First-principles data

[PBEsol at r²SCAN's lattice] ZnSe (zinc selenide), vacancy–H defect pair (V_Zn–H_i), charge state -1, C_3v symmetry: bond length H-Se (at the defect, 64-site cell, one k-point) = 1.506 Å